bare tungsten(110), MoCl5 adsorbed on a full inhibitor layer of octylphosphonic acid (bound by OctPO3H2 → PC8H18O3* + ½ H2; 5.4 per nm²), 1.48 nm² periodic slab, gas held at 10 Pa by transition-state theory on rev-vdW-DF2//r2SCAN+rVV10 (remark: not checked against measurements; each molecule is taken to wait as the bound ion; the adsorbed precursor is ionized, so this holds only at about one per cell; with estimated vibrations) -> log10 of the equilibrium fractional coverage by the intact molecule at 400 °C, ignoring reactions -2.9
clean TiN(100) surface, tricarbonyl(trimethylenemethane)ruthenium adsorbed on a full inhibitor layer of CF3C2H4SH (bound by CF3C2H4SH → C3H4SF3* + ½ H2; 5.6 per nm²), less one molecule per cell,, 1.78 nm² periodic slab, gas held at 10 Pa by transition-state theory on optB88-vdW//r2SCAN+rVV10 (remark: not checked against measurements; its electronic state is in doubt; with estimated vibrations) -> log10 of the equilibrium fractional coverage by the intact molecule at 250 °C, ignoring reactions -7.0
bare ruthenium(10-10), MoO2Cl2 adsorbed on a full inhibitor layer of (dimethylamino)trimethylsilane (bound by SiMe3(NMe2) → SiC5H14N* + ½ H2; 2.2 per nm²), less one molecule per cell,, 0.92 nm² periodic slab, gas held at 10 Pa by transition-state theory on r2SCAN+rVV10 (remark: not checked against measurements; r2SCAN+rVV10's magnetism here may be an artefact; with estimated vibrations) -> log10 of the equilibrium fractional coverage by the intact molecule at 400 °C, ignoring reactions 0.0
amorphous SiO2 with 4.1 OH/nm², HfCl4 adsorbed on a full inhibitor layer of phenol (bound by phenol + OH* → C6H5O* + H2O; 4.1 per nm²), 1.45 nm² periodic slab, gas held at 10 Pa by transition-state theory on ωB97M-V//r2SCAN+rVV10 (remark: not checked against measurements; one patch of a glass that a learned potential made; the slab has a lower form; with estimated vibrations) -> log10 of the equilibrium fractional coverage by the intact molecule at 250 °C, ignoring reactions -7.3
amorphous HfO2 with 6.7 OH per nm², H2O adsorbed on a full inhibitor layer of benzotriazole (bound by benzotriazole + OH* → C6H4N3* + H2O; 4.2 per nm²), 1.19 nm² cell, gas at 10 Pa by transition-state theory on r2SCAN+rVV10 (remark: this method missed its lab check on layers' densities and losses; one patch of a glass that a learned potential made) -> log10 of the equilibrium fractional coverage by the intact molecule at 250 °C, ignoring reactions -2.3